Calculated properties

Task: estimate the r2SCAN+rVV10 result for cubic SrS(100) with a fcc Pb(111) overlayer.
Answer: shortest distance across 3.07 Å and interface dipole 0.961 eV

Task: estimate the r2SCAN+rVV10 result for Pnnm CuSe2(010) on Cmc21 Si2N2O(100), fit 2.
Answer: shortest distance across 1.90 Å

Q: What does r2SCAN+rVV10 give for trigonal TiS2(0001) with a CsCl-type NdCd(111) overlayer?
A: The shortest distance across is 2.67 Å and the interface dipole is -3.47 eV.

Q: What does r2SCAN+rVV10 give for I-42d AgGaTe2(101) on Fd-3m Si(100), fit 2?
A: The shortest distance across is 2.39 Å and the interface dipole is -0.205 eV.

Q: What does r2SCAN+rVV10 give for Pm-3n W(100) on Cmcm MgTi2O5(110)?
A: The shortest distance across is 2.05 Å and the interface dipole is 1.28 eV.

Q: What does r2SCAN+rVV10 give for Fm-3m Au(111) on Fm-3m Rb2Se(111)?
A: The shortest distance across is 3.43 Å and the interface dipole is 2.37 eV.

Task: estimate the r2SCAN+rVV10 result for cubic CdS(111)A with a hexagonal Sr(10-10) overlayer.
Answer: shortest distance across 2.73 Å and interface dipole -2.34 eV

Task: estimate the r2SCAN+rVV10 result for Pnma Pt3Ge2(100) on R-3m BaNiF6(10-10).
Answer: shortest distance across 1.82 Å and interface dipole -2.10 eV

Q: What does r2SCAN+rVV10 give for cubic PbS(100) with a tetragonal TiAl3(001) overlayer?
A: The shortest distance across is 2.38 Å and the interface dipole is 0.372 eV.

Q: What does r2SCAN+rVV10 give for Fm-3m TaN(100) on Cmc21 Rb2S3(110)?
A: The shortest distance across is 2.56 Å and the interface dipole is 1.02 eV.

Q: What does r2SCAN+rVV10 give for Fm-3m CoSi2(111) on R-3m MgAl2Se4(0001)?
A: The shortest distance across is 3.48 Å and the interface dipole is 0.703 eV.

Task: estimate the r2SCAN+rVV10 result for hexagonal CrSi2(10-10) with a monoclinic Cu2GeS3(010) overlayer.
Answer: shortest distance across 2.16 Å

Task: estimate the r2SCAN+rVV10 result for Cmcm ZrSi2(010) on P43212 SiO2(001).
Answer: shortest distance across 1.93 Å

Q: What does r2SCAN+rVV10 give for tetragonal Ba3In2O6(001) with a bcc Ta(110) overlayer?
A: The shortest distance across is 1.95 Å and the interface dipole is 2.51 eV.

Q: What does r2SCAN+rVV10 give for P63/mmc Cd(10-10) on P6322 CaTa4O11(11-20), fit 3?
A: The shortest distance across is 2.24 Å.

Q: What does r2SCAN+rVV10 give for monoclinic Ag2ZnSiO4(010) with an oP10-CrB4(001) overlayer?
A: The shortest distance across is 1.41 Å and the interface dipole is -0.318 eV.

Q: What does r2SCAN+rVV10 give for cubic CaS(100) with a hexagonal Ta2AlC(0001) overlayer?
A: The shortest distance across is 2.59 Å and the interface dipole is 3.02 eV.

Task: estimate the r2SCAN+rVV10 result for rhombohedral CdCN2(01-12) with a cubic C(110) overlayer, coincidence cell 2.
Answer: shortest distance across 1.48 Å

Task: estimate the r2SCAN+rVV10 result for tetragonal CaHCl(001) with a cubic FeCo(110) overlayer.
Answer: shortest distance across 2.68 Å and interface dipole 1.18 eV

Task: estimate the r2SCAN+rVV10 result for pyroxene-type BiGaO3(100) with a fcc Cu(100) overlayer.
Answer: shortest distance across 1.92 Å and interface dipole 0.641 eV

Q: What does r2SCAN+rVV10 give for Fm-3m VH2(110) on Ama2 Sr2GeSe4(010)?
A: The shortest distance across is 2.37 Å and the interface dipole is 1.08 eV.

Task: estimate the r2SCAN+rVV10 result for cubic Lu2O3(110) with a rhombohedral Pt2Te3(0001) overlayer.
Answer: shortest distance across 3.00 Å and interface dipole 0.402 eV

Q: What does r2SCAN+rVV10 give for α-CdP2(110) with a fcc Au(111) overlayer?
A: The shortest distance across is 2.40 Å and the interface dipole is 0.992 eV.

Q: What does r2SCAN+rVV10 give for tetragonal BaWO4(001) with a fcc Ni(100) overlayer?
A: The shortest distance across is 2.04 Å and the interface dipole is 1.49 eV.